Calculated properties

We ran DFT-PBEsol on the band of the O-H stretch of OH bonded to Hf (the lower in wavenumber of 2 such; one mode per cell) at the reacting site before the step O-H* + O-Hf(OH)3* → (O)2Hf(OH)2* + H2O (earlier: HfCl4 binds at O-H and loses Cl as HCl, then H2O replaces the grafted group's Cl with OH, releasing HCl (three times)) on OH-terminated amorphous SiO2 (4.1 OH nm⁻²) (A_cell = 1.5 nm²) (remark: not checked against measurements; one small patch, and a learned potential made the glass) and found that its infrared intensity (per cell, field normal to the surface) is 33 km/mol.
We ran r2SCAN+rVV10 on the band of the wag of NH2 bonded to Ge (mixed with the Ge-N stretch of NH2 bonded to Ge; one mode per cell) at the reacting site after the step NH3(g) → NH2* + H* (at neighbouring atoms of two dimers in one row (bare Ge and bare Ge)) on bare Si(001)-2×1 (A_cell = 2.4 nm²) (remark: not checked against measurements; the product may have lower forms) and found that its infrared intensity (per cell, field normal to the surface) is 3.3 km/mol.